DFT results

According to r2SCAN ΔSCF on r2SCAN+rVV10 geometries, a C atom (in C9H24HfN3O3; bonded to 3 H and N; one of 3 alike) of the adsorbed product of the step O-Hf(NEtMe)3* + O3 → O-Hf(NEtMe)2(NMeCHMe-OOOH)* (earlier: Hf(NEtMe)4 binds at O-H and loses NEtMe as HNEtMe) on HfO2(-111) (monoclinic, hydroxylated, 2.3 terminal OH nm⁻² + 2.3 bridging OH nm⁻²) (coverage 0.76 per nm²) (remark: not checked against measurements; the product may have lower forms) has a carbon 1s core-electron binding-energy shift relative to C bonded to 3 H and N in gaseous Hf(NEtMe)4, averaged over 4 such atoms of 0.01 eV, an initial-state C 1s binding energy shift vs. C bonded to 3 H and N in gas-phase Hf(NEtMe)4, mean of 4 such atoms of 0.76 eV and a C 1s CLS final-state contribution (ref. C bonded to 3 H and N, gaseous Hf(NEtMe)4, mean over 4 such atoms) of -0.75 eV.
At the r2SCAN ΔSCF on r2SCAN+rVV10 geometries level, a C atom (in C4H12NO3Si; bonded to 3 H and Si) of the adsorbed product of the step O-SiMe2(NMe2)* + O3 → O-SiMe(NMe2)(OOOMe)* (earlier: SiMe2(NMe2)2 binds at O-H and loses NMe2 as HNMe2) on silanol-terminated SiO2 (α-cristobalite, (101) face) with 4.9 single ≡Si–OH sites per nm² (coverage 0.61 per nm²) (remark: not checked against measurements; the product may have lower forms) shows a ΔE_b(C 1s) vs. C bound to 3 H and one Si in gaseous (CH3)2Si[N(CH3)2]2 of 0.25 eV, an initial-state contribution to the C 1s core-level shift relative to C bonded to 3 H and Si in gas-phase SiMe2(NMe2)2 of 0.77 eV and a final-state effect on the carbon 1s binding energy shift measured from C with 3 H and one Si as bonded neighbours in Me2Si(NMe2)2 vapour of -0.52 eV.